Simulation summary

DFT (LDA) predicts that CdCl₂ (cadmium chloride) (No. 225) has a ΔE relative to R3̄m of 177.7 meV atom⁻¹. DFT-PBE gives SiSn (No. 186) a ΔE relative to R3̄m of -57.84 meV atom⁻¹. DFT-r2SCAN gives wurtzite SiGe (P63mc) a ΔE relative to R3̄m of 19.73 meV atom⁻¹. PW91 predicts that TiZrO₄ (No. 65) (remark: doubtful: it includes the strain energy of another functional's geometry) has a ΔE relative to R3̄m of -135.5 meV atom⁻¹.